Computed values

1. Ca2Rh4Ga3Ge (P-4m2, no. 115): DFT-r2SCAN ħω_p 3.75 eV, root mean square (RMS) electron velocity on the Fermi surface 5.08 ×10⁵ m/s, product of electrical resistivity ρ and carrier mean free path λ 18.6 ×10⁻¹⁶ Ω m², lowest Drude plasma frequency 2.87 eV, maximum plasma frequency 4.12 eV, product of resistivity and electron mean free path along the most favourable axis 15.8 ×10⁻¹⁶ Ω m²